Computed values

| Formula | Space group | Case | Functional | Remark | Energy of the lowest plasmon for the best-conducting or the mean polarisation [eV] |
|---|---|---|---|---|---|
| BaPd2Ge2 | #139 | - | r2SCAN, for the best-conducting or the mean polarisation | - | 11.81 |
| HfSiSe (hafnium silicon selenide) | #129 | wavelength: 633, thickness: 10 | PBEsol, for the best-conducting or the mean polarisation | - | 20.15 |
| Ta4N5 | I4/m | - | r2SCAN, for the best-conducting or the mean polarisation | - | 17.84 |
| Rb2Na3Mg2Sb6 | #99 | - | r2SCAN, for the best-conducting or the mean polarisation | - | 2.63 |
| ZrSiSb | #62 | - | r2SCAN, for the best-conducting or the mean polarisation | - | 17.41 |
| SrNiGe2 | #63 | - | r2SCAN, for the best-conducting or the mean polarisation | - | 14.05 |
| YCCl | #14 | - | r2SCAN+rVV10, for the best-conducting or the mean polarisation | - | 1.95 |
| CdSb7As | #156 | - | r2SCAN+rVV10, for the best-conducting or the mean polarisation | - | 15.77 |
| CuAuAl4 | #141 | - | r2SCAN, for the best-conducting or the mean polarisation | - | 2.04 |
| CaCuSi | #194 | - | r2SCAN, for the best-conducting or the mean polarisation | - | 3.38 |
| Li3Pd2ZnGe2 | #115 | - | r2SCAN, for the best-conducting or the mean polarisation | above a zero of ε1 at 2.25 eV that is too damped to count | 14.10 |
| LiMgHg | #107 | - | r2SCAN, for the best-conducting or the mean polarisation | - | 9.31 |
| ordered K0.5Na0.5Bi | #123 | - | r2SCAN+rVV10, for the best-conducting or the mean polarisation | above a zero of ε1 at 4.83 eV that is too damped to count | 10.62 |
| Ca3Al8B12 | P4/mmm | wavelength: 555, thickness: 10 | PBEsol, for the best-conducting or the mean polarisation | - | 16.55 |
| TiPd3In2 | #164 | - | r2SCAN, for the best-conducting or the mean polarisation | above a zero of ε1 at 0.47 eV that is too damped to count | 12.13 |
| Li12SrHg | #226 | - | r2SCAN, for the best-conducting or the mean polarisation | - | 7.27 |
| ordered Ca2Mg0.5Hg2.5 | #123 | - | r2SCAN, for the best-conducting or the mean polarisation | - | 7.21 |
| Mo2In9S4 | #164 | wavelength: 633, thickness: 10 | r2SCAN+rVV10, for the best-conducting or the mean polarisation | - | 9.40 |
| NaAgSb | #216 | - | r2SCAN, for the best-conducting or the mean polarisation | - | 2.32 |
| MgPd2In2 | #164 | - | r2SCAN, for the best-conducting or the mean polarisation | - | 12.18 |
| RbTcO3 | #221 | - | r2SCAN, for the best-conducting or the mean polarisation | - | 2.10 |
| Li9Al4Sn5 | #164 | - | r2SCAN, for the best-conducting or the mean polarisation | above a zero of ε1 at 0.86 eV that is too damped to count | 13.10 |
| Li2SbBr4 | #139 | - | r2SCAN+rVV10, for the best-conducting or the mean polarisation | - | 2.62 |
| Mg9Pd2Pb | #123 | - | r2SCAN, for the best-conducting or the mean polarisation | - | 11.62 |
| LiMgPt2Sb2 | #115 | - | r2SCAN, for the best-conducting or the mean polarisation | - | 15.26 |
| C54-titanium disilicide | - | wavelength: 633, thickness: 10 | PBEsol, for the best-conducting or the mean polarisation | above a zero of ε1 at 1.02 eV that is too damped to count | 18.90 |
| LiMg2In2 | #139 | - | r2SCAN, for the best-conducting or the mean polarisation | - | 11.41 |
| MgCuIn | #216 | - | r2SCAN, for the best-conducting or the mean polarisation | - | 2.49 |
| In3SbTe2 (IST) | #139 | - | r2SCAN+rVV10, for the best-conducting or the mean polarisation | above a zero of ε1 at 1.42 eV that is too damped to count | 14.03 |
| NaIrSn4 | #140 | - | r2SCAN, for the best-conducting or the mean polarisation | - | 14.39 |
| Sr2Re2O3N3 | #166 | - | r2SCAN, for the best-conducting or the mean polarisation | - | 2.67 |
| CaMoB4 | #191 | - | r2SCAN, for the best-conducting or the mean polarisation | - | 6.00 |